DFT results

Calculations on tungsten hopping between interstitial positions in HfB2 (hafnium diboride) [No. 191] with optB86b-vdW on r2SCAN geometries (remark: not checked against measurements) yield a relative energy of the true interstitial configuration, referenced to the most stable configuration with the atom on a host site of 0.71 eV.
Calculations on tantalum hopping between interstitial positions in RuSi (ruthenium monosilicide) [No. 221] with RPBE on r2SCAN geometries (remark: not checked against measurements) yield a relative energy of the true interstitial configuration, referenced to the most stable configuration with the atom on a host site of 1.89 eV.
With PBEsol on r2SCAN geometries, we obtain for platinum hopping between interstitial positions in ZrB2 (zirconium boride) [No. 191] (remark: not checked against measurements) a relative energy of the true interstitial configuration, referenced to the most stable configuration with the atom on a host site of 3.90 eV.
With optB86b-vdW on r2SCAN geometries, we obtain for silicon hopping between interstitial positions in TaN (tantalum(III) nitride) [No. 189] (remark: not checked against measurements) a relative energy of the true interstitial configuration, referenced to the most stable configuration with the atom on a host site of 2.26 eV.